Calculated properties

LAK gives GaNbO4 in P2/c (remark: doubtful) a hole mass (harmonic mean over directions) of 2.131 m_e.
r²SCAN gives Se incorporated on the As sublattice (SeAs) in Al4N2PAs in P3m1 (1/4 substitution) a substitution energy of -0.02 eV.
HSE06 gives MgCd3S3Se in P3m1 a lattice constant a of 4.177 Å, a lattice constant c of 13.59 Å, a density of 4.342 g/cm³, a mean distance to the nearest neighbour of 2.543 Å and a shortest distance between two atoms of 2.504 Å.
PBEsol+DMFT predicts that a (001) slab of lacunar spinel V4GeSe8 (t_film = 15.1 Å) has a largest lasting moment of a d shell in the paramagnet of 1.086 μB, a largest instantaneous moment of a d shell of 2.080 μB and a mass enhancement of the quasiparticles of 2.284.
OFR2 predicts that In incorporated on the Ru sublattice (InRu) in marcasite-type RuN2 (1/8 substitution) (remark: doubtful: it includes the strain energy of another functional's geometry) has a substitution energy of 0.99 eV.
PET-OMAD-S (machine-learned potential) predicts that La6BiSe5 in C2/m has a shear modulus (Hill average) of 23.31 GPa, a Young's modulus (Hill average) of 62.71 GPa, a Poisson's ratio (Hill average) of 0.345, a longitudinal speed of sound in a polycrystal of 3.766 km/s, a transverse speed of sound in a polycrystal of 1.832 km/s and an elastic Debye temperature of 200.3 K.
PET-OMat-S (machine-learned potential) gives D03 Ta3W in Fm-3m a formation energy of -0.03 eV/atom.
LDA gives a nanosheet of MoTe2 in P-6m2 (2 monolayers) an ionization energy of 5.14 eV. In the lab, MoTe2 (P63/mmc) shows an ionisation energy of 4.9 eV ((0001) face, photoemission).
rev-vdW-DF2 predicts that a nanosheet of NbSe2I2 in C2/m (1-layer) has a calculated smallest direct gap of 1.108 eV.
r²SCAN+D3(BJ) predicts that a (101) slab of rutile-type CaCl2 (t_film = 3.5 Å) has a surface energy of 0.44 J/m2.
PBEsol gives a neutral Se vacancy (Vac_Se) (next to 2 Mo and 1 Pt) in a sheet of PtVMoSe6 (27 atoms per supercell) (remark: doubtful) a work function of 5.24 eV.
PBEsol predicts that HfPdNiAl in P-6m2 has a volume of 15.4 Å³/atom.
HSE06 gives a neutral Al vacancy (VAl) in Y3NiCu2Al3 in P31m (27-atom cell, chemical potentials of the pure elements) (remark: doubtful: it includes the strain energy of another functional's geometry) a formation energy of 2.29 eV.
HSE12s gives a (110) slab of cubic CaAuBi (t_film = 14.5 Å) (remark: doubtful: it includes the strain energy of another functional's geometry) a surface energy of 0.67 J/m2.
PBEsol gives Zn4N2HF in F222 (remark: doubtful: it relaxed to a cell whose proportions differ from the given one's by over 8%) an energy of mixing from Zn2NF and Zn2NH in the I41/amd structure of 11.62 meV/atom.
HISS gives a (10-10) slab of RhPdO2 in R-3m (t_film = 3.5 Å) (remark: doubtful: it includes the strain energy of another functional's geometry) a surface energy of 2.11 J/m2.
PBEsol gives a neutral Ti vacancy (VTi) in LaTi2Rh2 in I4/mmm (25 atoms per supercell) a density of states within about 0.4 eV of the Fermi level of 0.948 states/eV per atom.
PBEsol gives Hf6FeAs2 in P-62m a highest zone-centre vibration of the computed cell of 221.7 cm⁻¹, a Poisson's ratio (Hill average) of 0.264, a longitudinal speed of sound in a polycrystal of 4.454 km/s, a transverse speed of sound in a polycrystal of 2.523 km/s and an elastic Debye temperature of 317.6 K.
r²SCAN+SOC gives a (11-20) slab of NaSe in P63/mmc (t_film = 11.6 Å) (remark: doubtful: it includes the strain energy of another functional's geometry) a surface energy of 0.39 J/m2.
WC gives vanadium incorporated on the Se sublattice in AgGaSe2O8 in C2/m (1/8 substitution) a calculated widest gap near the Fermi level of 1.404 eV and a calculated gap between filled and empty levels of 0.000 eV.
LDA gives Mg4Au3Ga in P4/mmm a density of states within about 0.2 eV of the Fermi level of 0.265 states/eV per atom.
PBEsol predicts that In15RuSb16 in I-43m (remark: doubtful: the moment doesn't fit the electron count, so bands are partly filled on this k-mesh) has a largest spin moment on one atom of 0.305 μB.
r²SCAN predicts that a (100) film of Ru4Ir4Co (about 8 Å thick (on the ordered crystal's own axes), with Rh for the outermost Ir) (remark: doubtful) has a work function of 4.23 eV.
PBEsol gives the (100) surface of Mn3Zn2Ga2 in C2/m (9.0 Å film) a density of states within about 0.2 eV of the Fermi level of 0.801 states/eV per atom, a spin polarisation near the Fermi level of -25.53 % and a largest spin moment on one atom of 2.946 μB.